Q: What does PET-MAD-S 1.6 (machine-learned potential) give for Ga4AlSb5 (space group I-4m2)?
A: The bulk modulus K is 49 GPa.

Q: What does PET-OMat-S (machine-learned potential) give for Na2Be3S4 (space group P-6m2, no. 187)?
A: The bulk modulus K is 37 GPa.

Q: What does MACE-MPA-0 (machine-learned potential) give for ordered CuIn0.75Ga0.25O2 (space group P-3m1, no. 164)?
A: The bulk modulus K is 118 GPa.

Q: What does DFT (PBEsol) give for Sr2HfGeO6 (space group Fm-3m)?
A: The bulk modulus K is 183 GPa.